DFT results

Calculations on IrLuSn [P6̄2m, #189] with DFT-r2SCAN yield a B_0 of 136 GPa. With DFT-r2SCAN, we obtain for half-Heusler CoMnSb [F4̄3m, #216] an unscreened free-electron (Drude) plasma energy of 3.69 eV, a position of the lowest plasmon resonance of 16.34 eV, a percentage of solar radiation absorbed by an opaque slab of 52 %, a visible light transmission (VLT) through a 10 nm film of 22 % and a ⟨ε_2^inter⟩ (800–2500 nm) of 15. Calculations on Co₂Nb₂Ni [Immm, #71] with DFT-r2SCAN yield a closest Co–Co contact distance of 2.20 Å, a minimum Co–Ni interatomic distance of 2.37 Å and a minimum Nb–Co interatomic distance of 2.47 Å. With DFT-r2SCAN, we obtain for Y3Co8Zn [R3m] a ρ of 7.55 g/cm^3. With DFT-r2SCAN, we obtain for AuRh₂Ru [P4/mmm, #123] a minimum Ru–Rh interatomic distance of 2.64 Å and a closest Au–Au contact distance of 2.73 Å. With r2SCAN+rVV10, we obtain for C₆H₁₀N₂S₂ [C2/c, #15] an average partial charge on carbon by Bader partitioning of 0.29 e, an average partial charge on hydrogen by Bader partitioning of 0.07 e, an average partial charge on nitrogen by Bader partitioning of -1.26 e and an average partial charge on sulfur by Bader partitioning of 0.03 e. Calculations on IrPtS₄ [C2/m, #12] with r2SCAN+rVV10 yield an absorptive part of the interband relative permittivity at 0.5 eV of 12, an absorptive part of the interband relative permittivity at 0.75 eV of 14, an absorptive part of the interband relative permittivity at 1 eV of 14, an absorptive part of the interband relative permittivity at 1.25 eV of 20, an absorptive part of the interband relative permittivity at 1.5 eV of 13 and an absorptive part of the interband relative permittivity at 2 eV of 9.3. With DFT-r2SCAN, we obtain for CuLuO₈W₂ [P2/c, #13] a minimum W–O interatomic distance of 1.79 Å, a minimum Cu–O interatomic distance of 2.06 Å and a minimum Lu–O interatomic distance of 2.18 Å. Calculations on BaNb₈O₁₄ [Pbam, #55] with DFT-r2SCAN yield a slope of E_g versus pressure of 3.9 meV/GPa, a computed hydrostatic deformation potential of the gap (dE_g/dlnV) of -0.74 eV, a computed rate of change of the minimum vertical gap with the natural logarithm of volume of -1.05 eV and a bulk modulus of 189 GPa. Calculations on Al₂MnV₃ [P4mm, #99] with DFT-r2SCAN yield a V 3d partial density of states at the Fermi level per eV per V atom of 0.59, a Mn 3d partial density of states at the Fermi level per eV per Mn atom of 0.13 and an Al 3p partial density of states at the Fermi level per eV per Al atom of 0.091. With DFT-r2SCAN, we obtain for Cu₃Zn [I4/mmm, #139] a computed E_gap of 0.00 eV. With DFT-r2SCAN, we obtain for Ba₂Ge₃Mg₄Sn [P4̄m2, #115] a Ba 5d partial density of states at the Fermi level per eV per Ba atom of 0.11, a Sn 5s partial density of states at the Fermi level per eV per Sn atom of 0.038, a Sn 5p partial density of states at the Fermi level per eV per Sn atom of 0.37, a Ge 4s partial density of states at the Fermi level per eV per Ge atom of 0.021 and a Ge 4p partial density of states at the Fermi level per eV per Ge atom of 0.39. With DFT-r2SCAN, we obtain for NSn₂Y₄ [I4/mmm, #139] (remark: metallic, and in good metals electrons carry most of the heat) an electronic thermal conductivity from the Wiedemann–Franz law at room temperature of 5.1 W m⁻¹ K⁻¹, a ratio of bulk modulus to shear modulus of 1.89, a longitudinal wave velocity of 4.83 km s⁻¹, a transverse speed of sound of 2.69 km s⁻¹, a v_m of 2.99 km s⁻¹, a characteristic Debye temperature Θ of 304 K and a minimum phonon thermal conductivity of 0.66 W m⁻¹ K⁻¹. Calculations on AsLa₃Sb₂ [Immm, #71] with r2SCAN+rVV10 yield a λ_dip (reflectance) of 580 nm and a reflectance R(λ_dip) of 34 %. With DFT-r2SCAN, we obtain for O₅OsPb₂ [Immm, #71] an average Bader volume of Pb of 20.3 Å^3, an average Bader volume of Os of 10.3 Å^3 and an average Bader volume of O of 12.7 Å^3. Calculations on AsSbSn₂ [R3m, #160] with r2SCAN+rVV10 yield a minimum Sn–As interatomic distance of 2.84 Å and a minimum Sn–Sb interatomic distance of 3.05 Å. With DFT-r2SCAN, we obtain for Ag3Al2F9 [R-3c] a ΔE_f of -2.64 eV per atom. Calculations on VWZr [Imma, #74] with DFT-r2SCAN yield an absorptive part of the interband relative permittivity at 0.5 eV of 89, an absorptive part of the interband relative permittivity at 0.75 eV of 54, an absorptive part of the interband relative permittivity at 1 eV of 37, an absorptive part of the interband relative permittivity at 1.25 eV of 34, an absorptive part of the interband relative permittivity at 1.5 eV of 33 and an absorptive part of the interband relative permittivity at 2 eV of 37. With r2SCAN+rVV10, we obtain for Bi₃Sn [Pmmn, #59] a L* (CIELAB colour) of 93, a CIE a* of 0.00, a b* value of -1 and a C* of 1. With DFT-r2SCAN, we obtain for alumina [Pbca, #61] an electron effective mass along [010] of 0.39 m_0, an electron effective mass m_e* along the a direction of 0.40 m_0 and an effective electron mass in the c direction of 0.41 m_0. With DFT-r2SCAN, we obtain for BiHfPZr [P6̄m2, #187] an elastic stiffness constant C11 of 180 GPa, an elastic stiffness constant C12 of 72.6 GPa, an elastic stiffness constant C13 of 87.5 GPa, an elastic stiffness constant C33 of 196 GPa and an elastic stiffness constant C44 of 103 GPa. With DFT-r2SCAN, we obtain for S₈ScTa₄ [P6₃/mmc, #194] a ΔE_f of -1.48 eV per atom. Calculations on Mg4Rh2GeSi [P-6m2] with DFT-r2SCAN yield a C_abs/V of a small sphere in water (400–700 nm) of 22 μm²/μm³ and a C_abs/V of a small sphere in water (700–1350 nm) of 4.2 μm²/μm³. With r2SCAN+U, we obtain for F₅LaV [C2/c, #15] a m_h* along c of 2.5 m_0. Calculations on Ac₂O₂Se [P3̄m1, #164] with DFT-r2SCAN yield a B_0 of 88 GPa. Calculations on CoNbPtV [Pmmm, #47] with DFT-r2SCAN yield a Nb 4d partial density of states at the Fermi level per eV per Nb atom of 0.69, a V 3d partial density of states at the Fermi level per eV per V atom of 0.90, a Co 3d partial density of states at the Fermi level per eV per Co atom of 0.43 and a Pt 5d partial density of states at the Fermi level per eV per Pt atom of 0.20. Calculations on Ag₅Ga₁₂Zn₂ [C2/m, #12] with DFT-r2SCAN yield an average Bader volume of Ag of 20.4 Å^3, an average Bader volume of Zn of 17.1 Å^3 and an average Bader volume of Ga of 18.0 Å^3. Calculations on Cu₂Mg₃O₁₂P₃ [C2/c, #15] with r2SCAN+U yield a computed minimum direct energy gap of 1.20 eV. With r2SCAN+rVV10, we obtain for C10H13BiI2O2 [C2/c] a splitting of the top two valence bands of 0.00 eV. Calculations on La2(CN2)NI [Cmmm] with DFT-r2SCAN yield an atomic volume of 19.8 Å3/atom. With r2SCAN+rVV10, we obtain for GaIn₇P₈ [F4̄3m, #216] a number of electrons in occupied 3p states per P atom of 3.8 and an occupied P 3p band center relative to the valence band maximum of -2.63 eV. Calculations on Pd₆Pt₃Zn [P2₁/m, #11] with DFT-r2SCAN yield a minimum Pd–Zn interatomic distance of 2.64 Å, a closest Pd–Pd contact distance of 2.71 Å and a minimum Pd–Pt interatomic distance of 2.74 Å.